Simulation summary

NbP (I41md), -3% biaxial strain in the (001) plane, other dimensions held by GGA-PBEsol → strain energy 48.64 meV per atom, direction-averaged in-plane stress σ_ip (positive for tension) -17.73 GPa
ordered InSe0.75S0.25 (P3m1) by LDA (remark: without LO-TO splitting) → highest Γ-point phonon frequency 269 cm-1
RbKVF5 (C2/m) by PBE+U → net magnetization 0.00 Bohr magnetons per atom
WSi2 (Fm-3m) by GGA-PBEsol → N(E) within ~0.2 eV of E_F 0.783 states/eV per atom, E − E(MoSi2-type) 924.7 meV per atom
PbTi2SnS6 (P4/mmm) by SevenNet-l3i5 (machine-learned potential) → lowest zone-centre optic mode frequency (negative when imaginary) -138.7 cm-1
Fe2Pt3 (R-3m), no spin by LDA (remark: doubtful) → volume per atom 12.9 Å³ per atom
SnZnO2 (P4/mmm) by GGA-PBE → calculated band gap 0.00 eV
TaMoN (P4/nmm) by WC → N(E) within ~0.2 eV of E_F 0.258 states/eV per atom
Cr2SbFeO6 (R3) by PBE+U → volume per atom 11.4 Å³ per atom
ordered WS1.5Se0.5, ultrathin sheet, +3% biaxial strain in its plane by HSE (remark: doubtful) → CBM depth below vacuum 3.84 eV
ordered AlP0.5As0.5 (P-4m2) by GFN1-xTB (tight binding) → modulus of rigidity (Hill average) 33.47 GPa, VRH-averaged elastic modulus E 86.43 GPa, single-crystal elastic constant C11 122.2 GPa, single-crystal elastic constant C12 31.28 GPa, single-crystal elastic constant C13 54.04 GPa, single-crystal elastic constant C33 97.67 GPa
MnFeTi2O6 (R3), at 3 GPa by GGA-PBEsol → N(E) within ~0.2 eV of E_F 0.400 states/eV per atom, spin polarization around the Fermi energy 90.72 %, maximum spin magnetic moment on a single atom 3.467 μB
ZrMoSi4 (P2) by MACE-MPA-0 (machine-learned potential) → volume per atom 15.0 Å³ per atom
orthorhombic ZnSiN2, +1% uniaxial strain along [100] by HSE06@PBE → calculated min. direct gap 5.209 eV
BiSbSe3, sheet, +2.25% biaxial strain in its plane by LDA → electron effective mass 0.10 m₀
Ti2CoCu (P4mm) by GGA-PBEsol (remark: without LO-TO splitting) → highest Γ-point phonon frequency 287 cm-1
ordered AlAs0.25P0.75 (P-43m), +1.5% biaxial strain in the (111) plane by GGA-PBE (remark: without LO-TO splitting) → highest Γ-point phonon frequency 409 cm-1
C15 TaV2 by GGA-PBE → N(E) within ~0.2 eV of E_F 1.363 states/eV per atom
CaPd2Ge2 (I4/mmm) by SevenNet-0 (machine-learned potential) → volume per atom 19.4 Å³ per atom
Na2Bi2SO3 (Imm2) by HSEsol → calculated band gap 2.09 eV
MgZn2O3 (Cm) by GGA-PBEsol → electron effective mass 0.21 m₀
ordered GeS0.5Se1.5 (P3m1) by PBE+D3(BJ) → N(E) within ~0.2 eV of E_F 0.216 states/eV per atom
Ti2NbMoS8 (P3m1) by PBE+D3(BJ) → volume per atom 18.1 Å³ per atom
ZrTi2N3 (P-3m1), P-3m1 order with 33% unlike pairs by GGA-PBEsol → cell parameter a 3.061 angstrom, lattice parameter c 7.486 angstrom, D_calc 6.258 g/cm³, nearest-neighbor distance averaged over all atoms 2.145 angstrom